Simulation summary

crystal, space group, case, theory, result
Ag2BeGeS4, I-4, point defect S_Ge, r²SCAN with HSE06 band edges, (2+/+) double donor level above the valence band 0.17 eV; (2+/+) double donor level below the conduction band 2.49 eV; (+/0) donor level above the valence band 0.96 eV; (+/0) donor level below the conduction band 1.70 eV; (0/−) acceptor level above the valence band 1.31 eV; (0/−) acceptor level below the conduction band 1.35 eV
AgScP2S6, P-31c, "(0001) surface, top layer 3 S, then P, from the bulk band edges", r²SCAN+rVV10, EA 4.2 eV
Li2Mg2P3O9N, P213, N vacancy, r²SCAN with HSE06 band edges, unpaired electron number in the q = +3 state 0.00; unpaired electron number in the q = +1 state 0.00; unpaired electron number in the q = 0 state 1; unpaired electron number in the q = -1 state 0.00; unpaired electron number in the q = -2 state 1; unpaired electron number in the q = -3 state 0.00
HfIn, P4/mmm, "(1 0 0) surface, top layer half a plane of In, then Hf", r2SCAN meta-GGA, outward relaxation of surface In atoms relative to the slab center -0.07 Å